Calculated properties

- Si-terminated fluorite CoSi2(111) / 4 atomic planes of hcp Ti(0001) / Si-terminated fluorite CoSi2(111) junction, lowest layer named first, shared in-plane supercell holding 7:12:7 surface cells, peak strain 1.5%, angle between close-packed rows across the lower interface 11°, across the upper 11°, metal on both sides oriented alike: r2SCAN + Landauer transport (remark: this method missed its lab check on sharp joins of pure metals; an idealized interface; a layer is distorted or partly rebuilt) specific resistance 4.67 fΩ m², ⟨R⟩, average electron reflection probability 79.2 %, specific Landauer conductance (per unit area) 0.1697 ×10¹⁵ S/m²
- TaN(111)/Cu(111) contact (N-terminated rock-salt TaN, fcc Cu), stack order bottom → top, 9:13 coincidence-lattice match, strained by at most 1.2%, twist angle 14° between consecutive crystals' close-packed rows: LAK + Landauer transport (remark: the same calculation in r2SCAN missed its lab check on sharp joins of pure metals; an idealized interface; a form of nearly equal energy has another resistance; a layer is distorted or partly rebuilt) specific resistance 4.27 fΩ m², ⟨R⟩ for electrons impinging from the top Cu lead 82.1 %, specific Landauer conductance (per unit area) 0.1995 ×10¹⁵ S/m²
- WSi2/TaN/WSi2 heterostructure with C11b (110) leads and a rocksalt (111) spacer that is N-terminated and 7 atomic planes thick, films in order from the bottom, supercell of 3/7/3 surface cells, strained ≤ 3.4% to match, close-packed rows of each film at 19° then 19° to those of the film below: r2SCAN + Landauer transport (remark: this method missed its lab check on sharp joins of pure metals; an idealized interface; sensitive to the Fermi level; a layer is distorted or partly rebuilt; sensitive to the cell, as the crystal has few channels) specific resistance 40.3 fΩ m², specific Landauer conductance (per unit area) 0.02090 ×10¹⁵ S/m²